At the the RPA on formation and cohesion (on PBEsol's orbitals) level, PtBe<sub>5</sub> (F-43m, No. 216) shows a RPA formation energy of -0.48 eV per atom.